rhombohedral In6WO12 (space group R-3) by MGGAC => theoretical bandgap 3.06 eV
rhombohedral InAl6P7 (space group R3m) by HSE03 => theoretical bandgap 1.52 eV
InGa3AlN5 (space group R3m) by HISS+SOC => theoretical bandgap 2.67 eV
InAlSeS (space group P3m1) by HSE06+D3 => theoretical bandgap 2.21 eV
tetragonal AgMn2InTe4 (space group I-42m) by PBEsol+DMFT => theoretical bandgap 1.15 eV
orthorhombic OsP4 (space group C2221) by TASK => theoretical bandgap 1.07 eV [expt.: OsP4 (r, CdP4 type, P21/c): band gap = 0.4 eV (powder, 300 to 500 K, thermal gap, twice the resistivity activation energy, resistivity vs temperature)]
monoclinic Rb2ZrCl2Br4 (space group C2/m) by LAK => theoretical bandgap 3.36 eV
TaSn3Se8 (space group P2/m) by LDA => theoretical bandgap 0.00 eV
rhombohedral Hg4ZnSe2Te3 (space group R3m) by LDA => theoretical bandgap 0.00 eV
monoclinic Sc3BiSeTe5 (space group Cm), biaxially strained by -2% in the (100) plane by M05-2X => theoretical bandgap 3.41 eV
rhombohedral SnSb2Te4 (space group R-3m), biaxially strained by -2.4% in the (0001) plane by HSE06 => theoretical bandgap 0.44 eV
trigonal CaBiAsO6 (space group P312), biaxially strained by -0.5% in the (11-20) plane by HSE06 => theoretical bandgap 3.28 eV